Simulation summary

compound; system; theory; remark; result
an intermediate of the gas-phase ligand exchange RhCl(CO)2 + Al(CH3)3 → Rh(CH3)(CO)2 + Al(CH3)2Cl; singlet, with both the old and the new bonds; ωB97X-D3(BJ); -; "ΔS(298 K, 1 bar) relative to separated reactants -183.2 J/(mol K); Rh···Al separation in the additional bonding contact between the reactants 2.64 Å; Mayer bond order of the additional Rh–Al bond between the two reactants 0.21; q_Hirshfeld (first reactant fragment) 0.08 e"
polar orthorhombic (Pca21) ZrO₂ with Ba on 3.12% of the cation sites and compensating vacancies on 1.56% of the O sites; (111) thin film under +1% biaxial strain, one quasirandom Zr₃₁BaO₆₃ supercell; r2SCAN+rVV10; -; "crystal volume per cation-sublattice site 34.59 Å^3; mean polar displacement of the anions from their fluorite sites 0.281 Å; mean of the two in-plane normal stresses (positive in tension) 3.0 GPa"
a-HfO₂ slab with 6.7 surface OH per nm²; "HfCl4 adsorbed on a full inhibitor layer of hexanethiol (bound by HexSH + OH* → C6H13S* + H2O; 4.2 per nm²), 10 Pa gas pressure, 1.19 nm² cell"; transition-state theory on optB88-vdW//r2SCAN+rVV10; "not checked against measurements; one patch of a glass that a learned potential made; the adsorbed precursor has a lower state, perhaps behind a barrier; with estimated vibrations"; log10 of the equilibrium site occupancy (fraction of sites) by the intact molecule at 250 °C, neglecting reactions -8.0
(2×1)-reconstructed Si(100) with each dimer capped by one OH and one H (OH groups all on the same side of the row); inhibitor layer of (dimethylamino)trimethylsilane (bound by SiMe3(NMe2) + H* → SiC3H9* + C2H7N), lateral cell area: 1.18 nm²; rev-vdW-DF2//r2SCAN+rVV10; r2SCAN+rVV10 missed its lab check on layers' densities and losses; "reaction energy per additional molecule on increasing the coverage from 0 to 0.8 nm⁻² -0.91 eV; reaction energy per additional molecule on increasing the coverage from 0.8 to 1.7 nm⁻² -0.97 eV; reaction energy per additional molecule on increasing the coverage from 1.7 to 2.5 nm⁻² -0.66 eV; reaction energy per additional molecule on increasing the coverage from 2.5 to 3.4 nm⁻² -0.71 eV"